Simulation summary

When Pb₃WO₆ (space group P2₁/c) is calculated with r2SCAN+rVV10, the DOS effective mass m_d* of the conduction band is 2.1 m_0, the 300 K effective density of conduction-band states N_C is 7.6e+19 cm^-3, the energy offset of the second conduction band from the first is 0.21 eV, the effective mass of a hole (m*_h) is 1.8 m_0, the valence band DOS mass is 2.4 m_0 and the effective density of states in the valence band at 300 K is 9.3e+19 cm^-3.

We ran r2SCAN meta-GGA on Ca₂ZnAsP (space group Cmc2₁) and found that its bulk elastic modulus is 54 GPa.

We ran r2SCAN meta-GGA on Ag₂TiV₂S₆ (space group C2/m) and found that its average QTAIM atomic volume of Ag is 26.9 Å3, its average QTAIM atomic volume of Ti is 8.9 Å3, its average QTAIM atomic volume of V is 9.4 Å3 and its average QTAIM atomic volume of S is 24.3 Å3.

We ran r2SCAN meta-GGA on Mg₂Ag₂Ga₃ (space group C2/m) and found that its bare intraband plasma frequency ħω_p is 6.64 eV, its smallest principal Drude plasma energy ħω_p is 6.34 eV, its lowest plasmon frequency is 12.08 eV, its localised surface plasmon Q factor (−ε_1/ε_2) for 633 nm light is 0.68, its α_s (opaque sample) is 26 % and its visible light transmittance of a 10 nm film is 16 %.

When K₂NpSnCl₈ (space group P2/m) is calculated with r2SCAN+U, the electric field gradient (EFG) V_zz at potassium nuclei is 1.36 ×10²¹ V/m², the quadrupole asymmetry parameter for potassium is 0.60, the modulus of the potassium nuclear quadrupole coupling e²Qq/h is 1.99 MHz, the highest NQR transition frequency for K is 1.05 MHz, the electric field gradient (EFG) V_zz at tin nuclei is -18.8 ×10²¹ V/m² and the quadrupole asymmetry parameter for tin is 0.21.

We ran r2SCAN meta-GGA on Ta₄GeB (space group P4/mcc) (remark: metallic, and in good metals electrons carry most of the heat) and found that its Pugh's ratio B/G is 1.57, its longitudinal elastic wave velocity (v_l) is 5.39 km s⁻¹, its transverse sound velocity is 3.16 km s⁻¹, its mean acoustic wave velocity is 3.50 km s⁻¹, its Θ_D is 422 K and its minimum lattice thermal conductivity κ_min is 1.1 W/(m·K).

When ordered Cs₀.₂₅Rb₀.₇₅I (space group Cmmm) is calculated with r2SCAN+rVV10, the DOS effective mass m_d* of the conduction band is 0.34 m_0, the 300 K effective density of conduction-band states N_C is 5.1e+18 cm^-3, the energy offset of the second conduction band from the first is 0.49 eV, the effective mass of a hole (m*_h) is 2.5 m_0, the valence band DOS mass is 4.7 m_0 and the effective density of states in the valence band at 300 K is 2.6e+20 cm^-3.

When C₄H₁₀Cl₄O₂W (space group Cc) is calculated with r2SCAN+rVV10, the electric field gradient (EFG) V_zz at tungsten nuclei is -22.6 ×10²¹ V/m² and the quadrupole asymmetry parameter for tungsten is 0.52.

When Sc₈CoCu₂ (space group C2/m) is calculated with r2SCAN meta-GGA, the plasma energy is 1.49 eV, the √⟨v_F²⟩ is 1.81 ×10⁵ m/s, the figure of merit ρ_0λ is 42.6 ×10⁻¹⁶ Ω m², the smallest intraband plasma frequency is 1.21 eV, the maximum plasma energy ħω_p is 1.63 eV and the figure of merit ρλ along the optimal transport axis is 37.5 ×10⁻¹⁶ Ω m².

We ran r2SCAN meta-GGA on TaFeP (space group Pnma) and found that its elastic constant C44 is 182 GPa, its elastic constant C55 is 168 GPa and its elastic constant C66 is 172 GPa.

When TlBa4Bi3O12 (space group C2/m) is calculated with r2SCAN meta-GGA, the imaginary part of the dielectric constant due to interband transitions at 0.5 eV is 0.00, the imaginary part of the dielectric constant due to interband transitions at 0.75 eV is 0.00, the imaginary part of the dielectric constant due to interband transitions at 1 eV is 3.9, the imaginary part of the dielectric constant due to interband transitions at 1.25 eV is 13, the imaginary part of the dielectric constant due to interband transitions at 1.5 eV is 5.8 and the imaginary part of the dielectric constant due to interband transitions at 2 eV is 2.0.

When PbIn2S4 (space group Pnma) is calculated with r2SCAN meta-GGA, the 3p-projected electron count per S site in the occupied bands is 4.7 and the occupied S 3p band centre relative to the VBM is -2.08 eV.

When RbSmMo2O8 (space group Pbcn) is calculated with r2SCAN meta-GGA, the E_f is -2.6 eV per atom.

We ran r2SCAN meta-GGA on Er₃Pt₂Ga₉ (space group Immm) and found that its 5d-projected local density of states at the Fermi level per eV per erbium atom is 0.49, its 5d-projected local density of states at the Fermi level per eV per platinum atom is 0.16, its 4s-projected local density of states at the Fermi level per eV per gallium atom is 0.035 and its 4p-projected local density of states at the Fermi level per eV per gallium atom is 0.16.

When TiNb₅Sb₂ (space group P-4m2) is calculated with r2SCAN meta-GGA, the real part of the dielectric function at 633 nm is 3.6 and the imaginary part of the dielectric function at 633 nm is 27.

We ran r2SCAN meta-GGA on Cs₂NbF₆ (space group Cmcm) and found that its E_f is -3.3 eV per atom.